Computed values

1. CH2ClF (space group P21, No. 4): HSE06 with spin-orbit coupling HSE06 spin-splitting energy ΔE at the CBM 0.000 meV, HSE06+SOC band gap 7.70 eV, HSE06 share of the spin texture along one axis near the VBM 100 %, HSE06 spin splitting at the valence band maximum 8 meV, linear-in-k spin-splitting parameter of the valence band edge from HSE06 0.09 eV Å, CBM k-linear spin-splitting strength (HSE06+SOC) 0.01 eV Å
2. YBiZrO5 (yttrium bismuth zirconium oxide) (space group R3m, No. 160): HSE06 with spin-orbit coupling HSE06 spin-splitting energy ΔE at the CBM 798 meV, HSE06+SOC band gap 3.87 eV, HSE06 spin splitting at the valence band maximum 7 meV, offset of the smallest direct gap above the band gap from the HSE06 hybrid functional with spin-orbit interaction 0.06 eV, valley splitting at the valence band maximum (HSE06) 7 meV
3. PbYBiZrO6 (space group P-1): HSE06 with spin-orbit coupling HSE06 spin-splitting energy ΔE at the CBM 0.000 meV, HSE06+SOC band gap 3.13 eV, HSE06 spin splitting at the valence band maximum 0.000 meV, linear-in-k spin-splitting parameter of the valence band edge from HSE06 0.00 eV Å, CBM k-linear spin-splitting strength (HSE06+SOC) 0.00 eV Å, offset of the smallest direct gap above the band gap from the HSE06 hybrid functional with spin-orbit interaction 0.00 eV
4. Ga16W2O24Se3S (space group Cm, No. 8): HSE06 with spin-orbit coupling HSE06 spin-splitting energy ΔE at the CBM 204 meV, HSE06+SOC band gap 1.77 eV, HSE06 spin splitting at the valence band maximum 521 meV, offset of the smallest direct gap above the band gap from the HSE06 hybrid functional with spin-orbit interaction 0.03 eV, valley splitting at the valence band maximum (HSE06) 521 meV
5. orthorhombic Bi2SiO5 (space group Cmc21, No. 36): HSE06 with spin-orbit coupling HSE06 spin-splitting energy ΔE at the CBM 196 meV, CBM k-linear spin-splitting strength (HSE06+SOC) 0.83 eV Å, Rashba character of the spin texture around the conduction band minimum in HSE06 29 %, single-axis share of the spin texture at the conduction band minimum in HSE06 95 %, HSE06-calculated overall uniaxial share of spin polarisation at the conduction band edge 94 %, valley splitting at the valence band maximum (HSE06) 0.000 meV
6. dry ice (CO2): HSE06 with spin-orbit coupling HSE06 spin-splitting energy ΔE at the CBM 0.000 meV, HSE06+SOC band gap 8.53 eV, HSE06 spin splitting at the valence band maximum 0.000 meV, linear-in-k spin-splitting parameter of the valence band edge from HSE06 0.00 eV Å, CBM k-linear spin-splitting strength (HSE06+SOC) 0.00 eV Å, offset of the smallest direct gap above the band gap from the HSE06 hybrid functional with spin-orbit interaction 0.00 eV
7. Na8Pd4TeS7 (space group Cm, No. 8): HSE06 with spin-orbit coupling HSE06 spin-splitting energy ΔE at the CBM 4 meV, valley splitting at the valence band maximum (HSE06) 0.000 meV, offset of the smallest direct gap above the band gap from the HSE06 hybrid functional with spin-orbit interaction 1.00 eV